When K2NbO3(OH) [Pc] is calculated with DFT (r2SCAN), the E_f is -2.28 eV per atom.
We ran DFT (PBEsol) on Tc2PdAl2 [I4/mmm] and found that its electron-phonon-coupling-weighted log-average phonon energy is 21.5 meV and its twice the first moment of the Eliashberg function α²F(ω) is 169 meV².
When Sr3GeN [Pnma] is calculated with r2SCAN+rVV10, the degree of current spin polarization (negative when minority-spin dominated) is 0.0 %, the r.m.s. velocity on the Fermi surface is 5.19 10⁵ m/s, the ωp,min over all directions is 0.32 eV, the ρλ figure of merit is 58.2 10⁻¹⁶ Ω m², the ρλ along the best axis is 21.1 10⁻¹⁶ Ω m² and the largest intraband plasma frequency is 4.16 eV.
When MoO3 [I4mm] is calculated with r2SCAN+D4, the effective hole mass mh* along the direction of smallest mass is 1.04 m₀, the vertical energy spacing from the valence band edge to the next band below is 1.68 eV and the average in-plane electron effective mass is 0.18 m₀.